crystal, space group, theory, remark, formation energy per atom [eV atom⁻¹], observed
barium molybdate, "P21/m, monoclinic", DFT (LDA), -, -2.82, BaMoO4 (I41/a): formation enthalpy = -370 kcal/mol (298 K)
ZnCd2Al2Se6, P1, DFT (r2SCAN), -, -0.88, -
Na2LuScSeS3, "Pm, monoclinic", MACE-MPA-0 (machine-learned potential), -, -1.76, -
Na2Li2Cl3Br, "P4/mmm, tetragonal", DFT (LDA), doubtful: it includes the strain energy of another functional's geometry, -1.90, -
NbRh2, "Fd-3m, cubic", SCAN, -, -0.23, -
VWS2Te2, "P3m1, trigonal", r2SCAN+rVV10, -, -0.60, -
Y2S3, P-3m1, hybrid DFT (HSE06), -, -2.24, Y2S3 (P21/m): formation enthalpy = -1180 kJ/mol (298 K)
Sc2TeSe3, "P1, triclinic", hybrid DFT (HSE06), -, -1.47, -
Ta2MoN3, "P-62c, hexagonal", DFT (PBEsol), -, -0.98, -
TaZrCrRu, "P4mm, tetragonal", r2SCAN+rVV10, doubtful: it includes the strain energy of another functional's geometry, -0.24, -
Zr6NiIn2, "P-62m, hexagonal", SevenNet-l3i5 (machine-learned potential), -, -0.29, -
KNO2, Cm, RPA@r2SCAN, -, -0.97, "formation enthalpy = -370.2 kJ/mol (monoclinic, 298 K)"
Ti2Ni3Al, P4/mmm, hybrid DFT (HSE06), -, -0.44, -
full-Heusler LiRhGa2, -, MS2, -, -0.58, -
CrNi2Ag, "P4/mmm, tetragonal", DFT (PBEsol), -, 0.14, -
InAl3P2Sb2, "C2, monoclinic", DFT (PBEsol), -, -0.27, -
Ti4RuCu3, "P4mm, tetragonal", vdW-DF-cx, doubtful: it includes the strain energy of another functional's geometry, -0.15, -
LiCuIn2TeSe3, "Cm, monoclinic", DFT (PBEsol), -, -0.56, -
Al5P4As, "Imm2, orthorhombic", DFT (r2SCAN), -, -0.72, -
Al5N2As2Sb, "R3m, rhombohedral", rSCAN, doubtful: it includes the strain energy of another functional's geometry, -0.43, -
Sc3HfTa2P6, "C2/m, monoclinic", r2SCAN+rVV10+SOC, -, -1.32, -
Ca4BiTe2Br, "I4/mmm, tetragonal", DFT (PBEsol), -, -1.52, -
CaCoAlSi2, I-4m2, RPA@r2SCAN, -, -0.38, -
HgZn3OTe3, "R3m, rhombohedral", DFT (LDA), doubtful: it includes the strain energy of another functional's geometry, -0.35, -